DFT results

formula & case & method & remark & result \\
\hline
amorphous SiO2 of low density & one N2 molecule, at one cell's lowest site, centred 3.19 Å from the nearest atom of the undisturbed glass, closest contact N to O 3.18 Å, at rest & r2SCAN+rVV10 & the glass is a bond-switching model & highest harmonic normal-mode frequency of the gas species with the glass network fixed 2490 1/cm; 2nd highest harmonic vibrational wavenumber of the guest in the rigid glass 100 1/cm; guest harm. vib. freq. (3rd highest, glass fixed) 80 1/cm; 4th largest harmonic wavenumber of the guest species with the host immobilized 70 1/cm; 5th largest harmonic wavenumber of the guest species with the host immobilized 30 1/cm \\
Si$_{27}$C$_{18}$O$_{45}$H$_{54}$ model of porous organosilicate glass (SiCOH) with two methyls for every three silicon atoms & one Ne atom, most favorable site in one cell, center to nearest glass atom 3 Å before insertion, shortest contact after insertion 2.99 Å for Ne–H, no thermal motion & r2SCAN+rVV10 & the glass is a bond-switching model & highest harmonic normal-mode frequency of the gas species with the glass network fixed 50 1/cm; 2nd highest harmonic vibrational wavenumber of the guest in the rigid glass 50 1/cm \\
Si$_{40}$C$_{44}$H$_{60}$ model of a-SiC:H at 42 at% H & one CO molecule, at the transition state in the bottleneck of one simulation cell, centered 1.23 Å from the nearest atom of the unperturbed glass, shortest contact C···H 1.87 Å & r2SCAN+rVV10 & the glass is a bond-switching model; for the intact gas, which may also react with the glass & highest harmonic normal-mode frequency of the gas species with the glass network fixed 2090 1/cm; 2nd highest harmonic vibrational wavenumber of the guest in the rigid glass 310 1/cm; guest harm. vib. freq. (3rd highest, glass fixed) 240 1/cm; 4th largest harmonic wavenumber of the guest species with the host immobilized 230 1/cm; 5th largest harmonic wavenumber of the guest species with the host immobilized 160 1/cm \\
OH-containing amorphous SiO$_{2}$ (OH/Si molar ratio 1/6, cell composition Si$_{36}$O$_{75}$H$_{6}$) & one Ar atom, in the transition state at the diffusion bottleneck of one model cell, within a ring of 11 silicon and 11 oxygen atoms, centred 1.51 Å from the nearest atom of the undistorted glass, with a closest contact of 2.49 Å between Ar and H & r2SCAN+rVV10 & the glass is a bond-switching model & highest harmonic normal-mode frequency of the gas species with the glass network fixed 260 1/cm; 2nd highest harmonic vibrational wavenumber of the guest in the rigid glass 100 1/cm \\